Simulation summary

We ran PET-MAD-S 1.6 (machine-learned potential) on Mg5SSeTe3 (R3m) and found that its lowest optical phonon at the zone centre (negative if imaginary) is 29.44 cm⁻¹. When S4SiZr (I41/a, no. 88) is calculated with SevenNet-l3i5 (machine-learned potential), the lowest optical phonon at the zone centre (negative if imaginary) is 82.32 cm⁻¹. We ran PET-OMat-S (machine-learned potential) on NbW4Co5 (P4/mmm) and found that its lowest optical phonon at the zone centre (negative if imaginary) is 47.23 cm⁻¹. We ran PBEsol on AcAgO6Se (P312, no. 149) and found that its lowest optical phonon at the zone centre (negative if imaginary) is -188.1 cm⁻¹, its reflectance at 589 nm is 23.73 %, its refractive index at 589 nm is 1.662, its extinction coefficient at 589 nm is 1.277, its refractive index at 193 nm is 2.176 and its extinction coefficient at 193 nm is 0.525. When GaNTi6 (R-3, no. 148) is calculated with MACE-MPA-0 (machine-learned potential), the lowest optical phonon at the zone centre (negative if imaginary) is 94.28 cm⁻¹. When Hg3Se5Zn2 (R3m, no. 160) is calculated with Stillinger-Weber (force field), the lowest optical phonon at the zone centre (negative if imaginary) is 27.44 cm⁻¹. We ran PET-OMat-S (machine-learned potential) on Co5Ti6 (Immm, no. 71) and found that its lowest optical phonon at the zone centre (negative if imaginary) is 72.43 cm⁻¹. We ran rVV10 on C8H6N2S6 (P21/c, no. 14) and found that its lowest optical phonon at the zone centre (negative if imaginary) is 24.20 cm⁻¹.